crystal & system & method & remark & C_Q(¹⁷O) [MHz] \\
\hline
amorphous In-Ga oxide (In:Ga = 2:1) & O atom (bonded to 3 In and 1 Ga; 3.57 Å from the defect) at two interstitial H from a split H2 (charge 0; as one H on metal and a hydroxyl; the metals nearest to either H are In at 1.7 Å, Ga at 2.5 Å, In at 2.7 Å, In at 2.8 Å and In at 3.0 Å) & LAK on r2SCAN geometries & such values missed their lab check; a learned potential made the glass & -3.25 \\